According to PBE, Gd5P3Se3 [Pmmm, No. 47] has a maximum local magnetic moment of 6.93 μB, a spontaneous magnetization of 0.00 T and a min(E_non-FM) − E_FM of -3.1 meV per magnetic atom. According to PBE, LaK2IO6 [Fm-3m, No. 225] has a mass density of 4.64 g/cm3 and an E_coh per atom of 4.27 eV atom⁻¹. At the DD-r²SCANH with spin-orbit coupling level, Ta2SrO6 [P6_3/mcm, No. 193] shows a calculated band gap E_g of 7.20 eV. Experiment gives Ta2SrO6 (orthorhombic, Pnma) a band gap of 4.4 eV. At the PBE level, LiRbS [P4/nmm, No. 129] shows a mass density of 2.86 g/cm3, a formation energy ΔE_cp relative to the most competing phases of -12 meV atom⁻¹ and an E_coh per atom of 3.01 eV atom⁻¹. At the r²SCAN level, ZnHfO3 [R-3] shows a cell volume per atom of 11.5 Å3/atom. At the r²SCAN level, Ta2Se3 [P2_1/m, No. 11] shows a cell volume per atom of 20.3 Å3/atom. According to r²SCAN, W2Hf3Ge3C [P6_3/mcm, No. 193] has a mass density of 13.51 g/cm3, a formation energy ΔE_cp relative to the most competing phases of 0 meV atom⁻¹, an E_coh per atom of 6.63 eV atom⁻¹ and an electronic density of states at the Fermi level N(E_F) of 0.46 per eV per atom. At the rev-vdW-DF2 level, SiBrF3 [Aem2, No. 39] shows a ΔE_f of -2.56 eV atom⁻¹. At the r²SCAN level, MoLi6KO6 [R-3m, No. 166] (remark: the magnetic order is undecided) shows a maximum local magnetic moment of 0.55 μB, a spontaneous magnetization of 0.08 T and a min(E_non-FM) − E_FM of 0.0 meV per magnetic atom. According to r²SCAN+D4, BiY3Se6 [P2_1/m, No. 11] has a mass density of 6.24 g/cm3 and a formation energy ΔE_cp relative to the most competing phases of 31 meV atom⁻¹. According to r²SCAN, LaRb3F6 [P-3m1, No. 164] has a ΔE_f of -3.52 eV atom⁻¹. At the r²SCAN level, MnMoSi [Amm2, No. 38] shows a maximum local magnetic moment of 2.33 μB, a spontaneous magnetization of 0.00 T, an absolute value of the spin polarization at E_F of 0.0 % and a min(E_non-FM) − E_FM of -36 meV per magnetic atom.